Simulation summary

When the gas-phase reaction SiH2I2 + HF → SiH2FI + HI is calculated with ωB97M(2)//PBE0-D3(BJ) (remark: not checked against measurements; the barrier from the reactants' complex may be much higher), the one-step activation enthalpy at 298 K relative to the separated reactants is 105.8 kJ mol⁻¹. When the gas-phase reaction WCl5 + SiH3NHSiH3 → W(N(SiH3)2)Cl4 + HCl (second reactant: a molecular model of an imide bridge; surface modeled: silicon nitride) is calculated with r2SCAN-D4//ωB97X-D3(BJ) (ωB97X-V for some structures) (remark: not checked against measurements; strong spin-orbit coupling is left out), the enthalpy of the doublet transition state relative to the separated reactants at 298 K is 18.9 kJ mol⁻¹. When the gas-phase reaction Zr(MeCp)2Me(OMe) + HF → Zr(MeCp)MeF(OMe) + MeCpH is calculated with r2SCAN-D4//PBE0-D3(BJ) (remark: not checked against measurements; the barrier from the reactants' complex may be much higher), the one-step activation enthalpy at 298 K relative to the separated reactants is 27.9 kJ mol⁻¹. When the gas-phase reaction Hf(N(CH3)2)4 → HfH(N(CH3)2)3 + CH3NCH2 is calculated with ωB97M(2)//PBE0-D3(BJ) (remark: the same calculation in ωB97M-V missed its lab check on main-group barriers; the saddle lies below the separated products), the ΔH‡_298 (single step) is 170.2 kJ mol⁻¹. We ran ωB97M(2)//PBE0-D3(BJ) on the gas-phase reaction Ru(iPr-amd)2 + H2O → Ru(OH)(iPr-amd) + HiPr-amd (iPr-amd: N,N'-diisopropylacetamidinato) (remark: not checked against measurements; the saddle lies below the separated products; the barrier from the reactants' complex may be much higher) and found that its one-step activation enthalpy at 298 K relative to the separated reactants is 5.7 kJ mol⁻¹. We ran PBE0-D3(BJ)//ωB97X-D3(BJ) on the gas-phase reaction MoF6 + SiH3NHSiH3 → Mo(N(SiH3)2)F5 + HF (second reactant: a molecular model of an imide bridge; surface modeled: silicon nitride) (remark: not checked against measurements) and found that its enthalpy barrier at 298 K with respect to the free reactants on the singlet potential energy surface is 77.6 kJ mol⁻¹. We ran PW6B95-D3(BJ)//ωB97X-D3(BJ) on vapor-phase HI addition to MoOF4 producing Mo(OH)F4I (remark: not checked against measurements) and found that its enthalpy barrier at 298 K with respect to the free reactants on the singlet potential energy surface is 110.9 kJ mol⁻¹. When the gas-phase ligand exchange Ru(acac)2(CO)2 + SiH2Cl2 → Ru(acac)Cl(CO)2 + SiH2ClOC(CH3)(CHC(CH3)(O)) (acac: acetylacetonate) is calculated with PBE0-D3(BJ)//ωB97X-D3(BJ) (ωB97X-V for some structures) (remark: not checked against measurements), the enthalpy barrier at 298 K with respect to the free reactants on the singlet potential energy surface is 81.0 kJ mol⁻¹. We ran ωB97M-V//ωB97X-D3(BJ) on the gas-phase ligand exchange Cu(iPr-amd) + SiH2Cl2 → CuCl + SiH2ClN(C(CH3)(NCH(CH3)2))(CH(CH3)2) (iPr-amd: N,N'-diisopropylacetamidinate) (remark: not checked against measurements; a lower saddle may exist) and found that its enthalpy barrier at 298 K with respect to the free reactants on the singlet potential energy surface is -42.8 kJ mol⁻¹. When the gas-phase reaction CrO2Et2 → CrO2HEt + C2H4 is calculated with ωB97M-V (remark: not checked against measurements), the ΔH^‡(298 K), single step is 134.1 kJ mol⁻¹, the activation Gibbs energy ΔG‡ at 298 K and 1 bar for a single step is 135 kJ mol⁻¹, the activation Gibbs energy ΔG‡ at 500 K and 1 bar for a single step is 134 kJ mol⁻¹, the activation Gibbs energy ΔG‡ at 700 K and 1 bar for a single step is 134 kJ mol⁻¹ and the entropy of activation at 298 K and 1 bar (one step) is -2 J/(mol K). We ran optB88-vdW//PBE0-D3(BJ) on the gas-phase reaction Al(Me-amd)I2 → Al(CH3)I2 + CH3NCNCH3 (Me-amd: N,N'-dimethylacetamidinate) (remark: the same calculation in ωB97M-V missed its lab check on main-group barriers; the saddle lies below the separated products; a bond opens before this saddle, over an unknown barrier) and found that its ΔH‡_298 (single step) is 228.9 kJ mol⁻¹. We ran CCSD(T)//ωB97M-V on the gas-phase reaction SnI4 + NH3 → SnI3(NH2) + HI (remark: not checked against measurements; the saddle lies below the separated products; the barrier from the reactants' complex may be much higher) and found that its one-step activation enthalpy at 298 K relative to the separated reactants is 82.1 kJ mol⁻¹. We ran ωB97M-V//PBE0-D3(BJ) on the gas-phase reaction Sn(NEtMe)2 → SnH(NEtMe) + MeN=CHMe (remark: not checked against measurements) and found that its ΔH^‡(298 K), single step is 130.6 kJ mol⁻¹, its activation Gibbs energy ΔG‡ at 298 K and 1 bar for a single step is 130 kJ mol⁻¹, its activation Gibbs energy ΔG‡ at 500 K and 1 bar for a single step is 129 kJ mol⁻¹ and its activation Gibbs energy ΔG‡ at 700 K and 1 bar for a single step is 128 kJ mol⁻¹. We ran ωB97M-V//PBE0-D3(BJ) on the gas-phase reaction Li(iPr-amd) + H2O → Li(OH) + HiPr-amd (iPr-amd: N,N'-diisopropylacetamidinato) (remark: not checked against measurements; the saddle lies below the separated products; the reactants first form a complex; the barrier from the reactants' complex may be much higher) and found that its one-step activation enthalpy at 298 K relative to the separated reactants is -63.6 kJ mol⁻¹, its apparent Gibbs free energy barrier of the single step at 298 K and 1 bar, relative to infinitely separated reactants is -16 kJ mol⁻¹, its apparent Gibbs free energy barrier of the single step at 500 K and 1 bar, relative to infinitely separated reactants is 16 kJ mol⁻¹ and its apparent Gibbs free energy barrier of the single step at 700 K and 1 bar, relative to infinitely separated reactants is 49 kJ mol⁻¹. When the gas-phase reaction HfCpCl3 + Si(OCH3)(OSiH3)3 → Hf(OSi(OSiH3)3)CpCl2 + CH3Cl (second reactant: a molecular model of a methoxy group; surface modeled: silica) is calculated with PBE0-D3(BJ)//ωB97X-D3(BJ) (remark: not checked against measurements), the enthalpy barrier at 298 K with respect to the free reactants on the singlet potential energy surface is 180.4 kJ mol⁻¹. When the homogeneous gas-phase silylation step MoO2Br2 + SiH4 → MoO2(SiH3)Br + HBr is calculated with PBE0-D3(BJ)//ωB97X-D3(BJ) (remark: not checked against measurements), the enthalpy barrier at 298 K with respect to the free reactants on the singlet potential energy surface is 144.6 kJ mol⁻¹.